* hafnium tantalum gallium carbide Hf$_2$TaGaC$_2$ (space group P$\bar{3}$m1): r²SCAN density ρ 12.21 g/cm^3, energy relative to competing phases 40 meV per atom, E$_{coh}$ per atom 7.28 eV atom⁻¹, D(E$_F$) 0.23 per eV per atom
* copper vanadium oxide CuVO$_4$ (space group C2/c): the RPA on two polymorphs (on r2SCAN's orbitals) ΔE$_{RPA}$ (this structure minus the other) 58 meV per atom
* Y2(CN2)3 (space group C2/m): r²SCAN high-frequency dielectric constant ε$_∞$ (r2SCAN) 4.21
* Ta-Ru-Sn compound Ta$_3$Ru$_8$Sn$_5$ (space group P4/mmm): r²SCAN volume per atom 16.1 A^3/atom